Calculated properties

Q: What does HSE06 hybrid DFT give for CsNaH2S2 (I4/m)?
A: The calculated band-gap energy is 4.40 eV.

Q: What does r2SCAN+rVV10 give for LiBiCl4 (P2/c)?
A: The calculated band-gap energy is 3.60 eV.